DFT results

Compound; Space group; Theory; Remark; Result; expt.
ZnBeTe2; Pmn21; HSE06; -; "calculated smallest direct band-gap energy Eg,dir 2.63 eV; calculated fundamental gap including spin–orbit effects 2.35 eV; calculated lowest direct energy gap with spin–orbit effects 2.35 eV"; -
layered perovskite calcium pyroniobate; P21; HSE06; -; "calculated smallest direct band-gap energy Eg,dir 4.61 eV; calculated fundamental gap including spin–orbit effects 4.60 eV"; Ca2Nb2O7 (phase not stated): band gap 4.3 eV (powder)
Ni2SrTl3F9; P-3m1; HSE06; -; "calculated smallest direct band-gap energy Eg,dir 5.11 eV; calculated fundamental gap including spin–orbit effects 4.87 eV"; -
Cs2NaMoBr6; Fm-3m; HSE06; -; calculated smallest direct band-gap energy Eg,dir 3.10 eV; -
Cd3(C4O4)2(OH)2; C2/m; HSE06; -; "calculated smallest direct band-gap energy Eg,dir 3.33 eV; calculated fundamental gap including spin–orbit effects 3.33 eV"; -
Au2KRbS2; Amm2; HSE06; -; "calculated smallest direct band-gap energy Eg,dir 3.18 eV; calculated fundamental gap including spin–orbit effects 2.76 eV; calculated lowest direct energy gap with spin–orbit effects 3.03 eV"; -
Ir2ZnSe4; Fd-3m; HSE06; -; "calculated smallest direct band-gap energy Eg,dir 1.69 eV; calculated fundamental gap including spin–orbit effects 1.60 eV; calculated lowest direct energy gap with spin–orbit effects 1.64 eV"; -
Nd2B6O10(OH)4·H2O; C2/c; HSE06; 4f levels left out; calculated smallest direct band-gap energy Eg,dir 7.39 eV; -
CaBa3Se4; P4/mmm; HSE06; -; "calculated smallest direct band-gap energy Eg,dir 2.71 eV; calculated fundamental gap including spin–orbit effects 2.56 eV; calculated lowest direct energy gap with spin–orbit effects 2.56 eV"; -
Cu3Ho2RbS5; Cmcm; HSE06; 4f levels left out; calculated smallest direct band-gap energy Eg,dir 2.51 eV; -
InTiF5; Immm; HSE06; -; "calculated smallest direct band-gap energy Eg,dir 3.03 eV; calculated fundamental gap including spin–orbit effects 2.38 eV"; -
Tl3Nd2DySe6; C2/m; HSE06; 4f levels left out; "calculated smallest direct band-gap energy Eg,dir 2.25 eV; calculated fundamental gap including spin–orbit effects 1.62 eV; calculated lowest direct energy gap with spin–orbit effects 2.09 eV"; -
PuFePbO6; P-31c; HSE06; -; calculated smallest direct band-gap energy Eg,dir 2.11 eV; -
K3Ce2PuTe6; C2/m; HSE06; -; calculated smallest direct band-gap energy Eg,dir 2.20 eV; -
C13H9NOS; P21; HSE06; -; "calculated smallest direct band-gap energy Eg,dir 3.34 eV; calculated fundamental gap including spin–orbit effects 3.29 eV"; -
perovskite cesium calcium hydride; Pm-3m; HSE06; -; "calculated smallest direct band-gap energy Eg,dir 4.30 eV; calculated fundamental gap including spin–orbit effects 4.26 eV"; -